Within r2SCAN, Th3PaO8 in R-3m (species: Ti) is found to have an energy given off on taking up solid Ti of 0.12 eV per Ti atom and a weight gain in the first step of titanium uptake of 27.2 %. Within r2SCAN+rVV10, YZrI6 in P-1 is found to have a magnetic moment of 0.00 μB/atom. Within r2SCAN+rVV10, SrCd$_{2}$I$_{6}$ in P$\bar{3}$1m is found to have a calculated E$_{gap}$ of 2.86 eV. Within HSE06, Y$_{4}$O$_{4}$S$_{3}$ in Amm2 is found to have a calculated minimum direct band gap of 3.09 eV. Within GW (G₀W₀@HSE06), Li3LaAs2 in P-3m1 (start: HSE06) is found to have a calculated E$_{gap}$ of 1.11 eV. Within HSE06, TlInThF6 in Pm is found to have a volume of 18.6 Å³/atom. Within r2SCAN, Li$_{3}$MnN$_{2}$ in Ibam is found to have a mass density of 3.12 g/cm3, an atomization energy per atom of 3.53 eV/atom and a DOS at E$_{F}$ of 0.058 per eV per atom. In the lab, Li3MnN2 (cubic, CaF2-type superstructure) shows a density of 3.07 g/cm³ (X-ray diffraction). Rb$_{2}$SbBrCl$_{4}$ in Cm was studied in HSE06, where its calculated minimum direct band gap equals 4.18 eV.